Calculations on Na[B(OH)$_3$][B$_3$O$_3$F$_2$(OH)$_2$] in P$\bar{1}$ with DFT-r2SCAN yield a density of states effective mass for electrons of 0.60 mₑ, an electron effective density of states (Nc) at room temperature of 1.2e+19 per cm³, an energy difference between the first and second conduction bands of 1.65 eV, an effective mass (holes) of 13 mₑ, a valence band DOS mass of 11 mₑ and an effective density of states at the valence band edge at room temperature of 9.4e+20 per cm³. Calculations on Ra$_2$ScNpO$_6$ in Fm$\bar{3}$m with DFT-r2SCAN yield a density of states effective mass for electrons of 21 mₑ, an electron effective density of states (Nc) at room temperature of 2.4e+21 per cm³, a ΔE to next CB (same spin) of 0.00 eV, an effective mass (holes) of 5.1 mₑ, a valence band DOS mass of 5.0 mₑ and an effective density of states at the valence band edge at room temperature of 2.8e+20 per cm³. With DFT-r2SCAN, we obtain for Na$_2$Cu$_3$Ge$_4$O$_{12}$ in P$\bar{1}$ a density of states effective mass for electrons of 2.8 mₑ, an electron effective density of states (Nc) at room temperature of 1.2e+20 per cm³, a ΔE to next CB (same spin) of 0.35 eV, an energy separation to the opposite-spin conduction band minimum of 0.09 eV, an effective mass (holes) of 4.4 mₑ and a valence band DOS mass of 4.9 mₑ. Calculations on RbTlBe2F6 in Imma with DFT-r2SCAN yield a density of states effective mass for electrons of 3.1 mₑ, an electron effective density of states (Nc) at room temperature of 1.3e+20 per cm³, an energy difference between the first and second conduction bands of 0.92 eV, an effective mass (holes) of 1.7 mₑ, a valence band DOS mass of 1.8 mₑ and an effective density of states at the valence band edge at room temperature of 5.8e+19 per cm³. With DFT-r2SCAN, we obtain for Rb$_2$PdC$_2$ in P$\bar{3}$m1 a density of states effective mass for electrons of 1.2 mₑ, an electron effective density of states (Nc) at room temperature of 3.3e+19 per cm³, an energy difference between the first and second conduction bands of 0.96 eV, an effective mass (holes) of 0.79 mₑ, a valence band DOS mass of 13 mₑ and an effective density of states at the valence band edge at room temperature of 1.1e+21 per cm³. With DFT-r2SCAN, we obtain for mullite-type Bi$_2$Al$_4$O$_9$ a density of states effective mass for electrons of 0.64 mₑ, an electron effective density of states (Nc) at room temperature of 1.3e+19 per cm³, an energy difference between the first and second conduction bands of 0.86 eV, an effective mass (holes) of 1.9 mₑ, a valence band DOS mass of 2.9 mₑ and an effective density of states at the valence band edge at room temperature of 1.2e+20 per cm³. With r²SCAN+U, we obtain for Sc$_3$CrO$_6$ in R$\bar{3}$ a density of states effective mass for electrons of 4.2 mₑ, an electron effective density of states (Nc) at room temperature of 2.2e+20 per cm³, a ΔE to next CB (same spin) of 0.04 eV, an energy separation to the opposite-spin conduction band minimum of 0.25 eV, an effective mass (holes) of 4.9 mₑ and a valence band DOS mass of 6.0 mₑ. With DFT-r2SCAN, we obtain for Ba$_2$YPuO$_6$ in C2/m a density of states effective mass for electrons of 31 mₑ, an electron effective density of states (Nc) at room temperature of 4.2e+21 per cm³, a ΔE to next CB (same spin) of 0.39 eV, an effective mass (holes) of 5.5 mₑ, a valence band DOS mass of 5.8 mₑ and an effective density of states at the valence band edge at room temperature of 3.5e+20 per cm³. Calculations on C$_{16}$H$_{13}$ClINO in P$\bar{1}$ with r²SCAN+rVV10 yield a density of states effective mass for electrons of 6.1 mₑ, an electron effective density of states (Nc) at room temperature of 3.8e+20 per cm³, an energy difference between the first and second conduction bands of 0.03 eV, an effective mass (holes) of 4.8 mₑ, a valence band DOS mass of 4.3 mₑ and an effective density of states at the valence band edge at room temperature of 2.3e+20 per cm³. With r²SCAN+U, we obtain for Na$_2$Li$_3$FeO$_4$ in Pnnm a density of states effective mass for electrons of 11 mₑ, an electron effective density of states (Nc) at room temperature of 8.9e+20 per cm³, a ΔE to next CB (same spin) of 0.00 eV, an effective mass (holes) of 5.1 mₑ, a valence band DOS mass of 4.9 mₑ and an effective density of states at the valence band edge at room temperature of 2.7e+20 per cm³. Calculations on ordered Mg$_{0.75}$Zn$_{0.25}$Po in P$\bar{4}$3m with r²SCAN+rVV10 yield a density of states effective mass for electrons of 0.091 mₑ, an electron effective density of states (Nc) at room temperature of 6.9e+17 per cm³, an energy difference between the first and second conduction bands of 1.36 eV, an effective mass (holes) of 0.75 mₑ, a valence band DOS mass of 2.5 mₑ and an effective density of states at the valence band edge at room temperature of 9.8e+19 per cm³. Calculations on RbNb2PSe10 in Pc with r²SCAN+rVV10 yield a density of states effective mass for electrons of 8.1 mₑ, an electron effective density of states (Nc) at room temperature of 5.8e+20 per cm³, an energy difference between the first and second conduction bands of 0.00 eV, an effective mass (holes) of 2.5 mₑ, a valence band DOS mass of 5.4 mₑ and an effective density of states at the valence band edge at room temperature of 3.2e+20 per cm³. With r²SCAN+U, we obtain for Ba2GaUO6 in Fm-3m a density of states effective mass for electrons of 6.1 mₑ, an electron effective density of states (Nc) at room temperature of 3.8e+20 per cm³, a ΔE to next CB (same spin) of 0.22 eV, a valence band DOS mass of 35 mₑ, an effective density of states at the valence band edge at room temperature of 5.2e+21 per cm³ and a splitting between the top valence band and the next same-spin band of 1.00 eV. Calculations on AuInGeS3 in Cmcm with DFT-r2SCAN yield a density of states effective mass for electrons of 0.33 mₑ, an electron effective density of states (Nc) at room temperature of 4.8e+18 per cm³, an energy difference between the first and second conduction bands of 0.08 eV, an effective mass (holes) of 0.52 mₑ, a valence band DOS mass of 0.98 mₑ and an effective density of states at the valence band edge at room temperature of 2.4e+19 per cm³. Calculations on RbMn$_3$O$_6$ in C2/m with r²SCAN+U yield a density of states effective mass for electrons of 4.3 mₑ, an electron effective density of states (Nc) at room temperature of 2.3e+20 per cm³, a ΔE to next CB (same spin) of 0.16 eV, an effective mass (holes) of 26 mₑ, a valence band DOS mass of 24 mₑ and an effective density of states at the valence band edge at room temperature of 3e+21 per cm³. Calculations on K$_4$BeBi$_2$ in R$\bar{3}$m with r²SCAN+rVV10 yield a density of states effective mass for electrons of 0.23 mₑ, an electron effective density of states (Nc) at room temperature of 2.7e+18 per cm³, an energy difference between the first and second conduction bands of 1.78 eV, an effective mass (holes) of 3.9 mₑ, a valence band DOS mass of 12 mₑ and an effective density of states at the valence band edge at room temperature of 1e+21 per cm³. With r²SCAN+rVV10, we obtain for RbLiPr2S4 in No. 63 a density of states effective mass for electrons of 0.73 mₑ, an electron effective density of states (Nc) at room temperature of 1.6e+19 per cm³, an energy difference between the first and second conduction bands of 0.00 eV, an effective mass (holes) of 1.7 mₑ, a valence band DOS mass of 4.4 mₑ and an effective density of states at the valence band edge at room temperature of 2.3e+20 per cm³. Calculations on hexagonal YbMnO$_3$ in P6$_3$cm with r²SCAN+U yield a density of states effective mass for electrons of 12 mₑ, an electron effective density of states (Nc) at room temperature of 9.8e+20 per cm³, a ΔE to next CB (same spin) of 0.00 eV, an energy separation to the opposite-spin conduction band minimum of 0.51 eV, an effective mass (holes) of 6.9 mₑ and a valence band DOS mass of 9.0 mₑ. Calculations on KAcCr$_2$O$_8$ in P$\bar{3}$m1 with DFT-r2SCAN yield a density of states effective mass for electrons of 8.3 mₑ, an electron effective density of states (Nc) at room temperature of 6e+20 per cm³, an energy difference between the first and second conduction bands of 0.00 eV, an effective mass (holes) of 4.6 mₑ, a valence band DOS mass of 12 mₑ and an effective density of states at the valence band edge at room temperature of 1.1e+21 per cm³. Calculations on LiInGe$_2$O$_6$ in C2/c with DFT-r2SCAN yield a density of states effective mass for electrons of 0.35 mₑ, an electron effective density of states (Nc) at room temperature of 5.3e+18 per cm³, an energy difference between the first and second conduction bands of 2.76 eV, an effective mass (holes) of 2.9 mₑ, a valence band DOS mass of 3.3 mₑ and an effective density of states at the valence band edge at room temperature of 1.5e+20 per cm³. With r²SCAN+U, we obtain for Zn$_3$FeInO$_6$ in R3m a density of states effective mass for electrons of 0.84 mₑ, an electron effective density of states (Nc) at room temperature of 1.9e+19 per cm³, a ΔE to next CB (same spin) of 0.48 eV, an effective mass (holes) of 2.3 mₑ, a valence band DOS mass of 4.2 mₑ and an effective density of states at the valence band edge at room temperature of 2.2e+20 per cm³. With DFT-r2SCAN, we obtain for LaNb(PO$_4$)$_2$(SO$_4$) in Cc a density of states effective mass for electrons of 7.1 mₑ, an electron effective density of states (Nc) at room temperature of 4.7e+20 per cm³, an energy difference between the first and second conduction bands of 0.06 eV, an effective mass (holes) of 5.0 mₑ, a valence band DOS mass of 6.2 mₑ and an effective density of states at the valence band edge at room temperature of 3.9e+20 per cm³. With r²SCAN+rVV10, we obtain for FrKNaBi in P$\bar{3}$m1 a density of states effective mass for electrons of 0.095 mₑ, an electron effective density of states (Nc) at room temperature of 7.3e+17 per cm³, an energy difference between the first and second conduction bands of 1.77 eV, an effective mass (holes) of 2.5 mₑ, a valence band DOS mass of 4.1 mₑ and an effective density of states at the valence band edge at room temperature of 2.1e+20 per cm³. With DFT-r2SCAN, we obtain for double perovskite Ca$_3$WO$_6$ a density of states effective mass for electrons of 1.4 mₑ, an electron effective density of states (Nc) at room temperature of 4.1e+19 per cm³, an energy difference between the first and second conduction bands of 0.00 eV, an effective mass (holes) of 5.7 mₑ, a valence band DOS mass of 9.2 mₑ and an effective density of states at the valence band edge at room temperature of 7e+20 per cm³. With r²SCAN+rVV10, we obtain for C$_{15}$H$_{11}$NO$_2$S$_6$ in P$\bar{1}$ a density of states effective mass for electrons of 9.1 mₑ, an electron effective density of states (Nc) at room temperature of 6.9e+20 per cm³, an energy difference between the first and second conduction bands of 0.00 eV, an effective mass (holes) of 6.3 mₑ, a valence band DOS mass of 6.2 mₑ and an effective density of states at the valence band edge at room temperature of 3.8e+20 per cm³. Calculations on C$_3$H$_4$N$_9$O$_3$Rb in P$\bar{1}$ with r²SCAN+rVV10 yield a density of states effective mass for electrons of 19 mₑ, an electron effective density of states (Nc) at room temperature of 2e+21 per cm³, an energy difference between the first and second conduction bands of 0.00 eV, a valence band DOS mass of 18 mₑ, an effective density of states at the valence band edge at room temperature of 1.9e+21 per cm³ and a splitting of the top two valence bands of 0.00 eV. Calculations on Mn$_2$HfWO$_8$ in Cmmm with r²SCAN+U yield a density of states effective mass for electrons of 2.8 mₑ, an electron effective density of states (Nc) at room temperature of 1.2e+20 per cm³, a ΔE to next CB (same spin) of 0.62 eV, an effective mass (holes) of 1.5 mₑ, a valence band DOS mass of 2.1 mₑ and an effective density of states at the valence band edge at room temperature of 7.6e+19 per cm³. Calculations on SrAg$_2$GeS$_4$ in I222 with DFT-r2SCAN yield a density of states effective mass for electrons of 0.28 mₑ, an electron effective density of states (Nc) at room temperature of 3.8e+18 per cm³, an energy difference between the first and second conduction bands of 1.47 eV, an effective mass (holes) of 0.46 mₑ, a valence band DOS mass of 0.48 mₑ and an effective density of states at the valence band edge at room temperature of 8.4e+18 per cm³. Calculations on Li$_4$RhNbO$_6$ in C2 with DFT-r2SCAN yield a density of states effective mass for electrons of 13 mₑ, an electron effective density of states (Nc) at room temperature of 1.2e+21 per cm³, an energy difference between the first and second conduction bands of 0.03 eV, an effective mass (holes) of 4.4 mₑ, a valence band DOS mass of 4.8 mₑ and an effective density of states at the valence band edge at room temperature of 2.7e+20 per cm³. Calculations on ZnNi2AsO6 in P1 with r²SCAN+U yield a density of states effective mass for electrons of 10 mₑ, an electron effective density of states (Nc) at room temperature of 8e+20 per cm³, a ΔE to next CB (same spin) of 1.77 eV, an effective mass (holes) of 6.6 mₑ, a valence band DOS mass of 9.0 mₑ and an effective density of states at the valence band edge at room temperature of 6.8e+20 per cm³. With DFT-r2SCAN, we obtain for Na$_4$MgGe$_2$Se$_6$ in C2 a density of states effective mass for electrons of 1.4 mₑ, an electron effective density of states (Nc) at room temperature of 4.2e+19 per cm³, an energy difference between the first and second conduction bands of 1.14 eV, an effective mass (holes) of 1.9 mₑ, a valence band DOS mass of 3.5 mₑ and an effective density of states at the valence band edge at room temperature of 1.6e+20 per cm³. Calculations on Nb4VO12 in P1 with r²SCAN+U yield a density of states effective mass for electrons of 3.6 mₑ, an electron effective density of states (Nc) at room temperature of 1.7e+20 per cm³, a ΔE to next CB (same spin) of 0.20 eV, an energy separation to the opposite-spin conduction band minimum of 0.37 eV, an effective mass (holes) of 16 mₑ and a valence band DOS mass of 10 mₑ.